a V_O–2H complex near the a-Al2O3/bixbyite In2O3(001) interface (site in bixbyite In2O3, depth 4.7 Å, origin at interface 1) was studied in TASK (remark: one site in one model; a metastable level in HSE06; the passivant doesn't stay bonded at the defect; the same calculation in HSE06 missed its lab check), where its ε(+4/+3) relative to the valence band maximum of bixbyite In2O3 equals 2.02 eV and its ε(+3/+2) relative to the valence band maximum of bixbyite In2O3 equals 0.31 eV.